clean (111) surface of platinum, full inhibitor layer of aniline (bound by aniline → aniline*), lateral cell area 1.67 nm², 1.8 molecules per square nanometre | r2SCAN+rVV10 | ⟨d(C–Pt)⟩ for bonds to the surface: 2.18 Å | mean Bader (QTAIM) charge of a molecule's largest adsorbed fragment: 0.14 e | inhibitor-induced change in the dipole moment of the cell, relative to the uninhibited surface, positive if its positive end points away from the surface: 2.00 e Å